{"compound": "SnGe", "space_group": "P63/mmc", "method": "DFT-PBEsol", "average volume per atom [Å^3/atom]": 24}
{"compound": "Al2CS", "space_group": "R3m", "method": "DFT-PBE", "average volume per atom [Å^3/atom]": 16}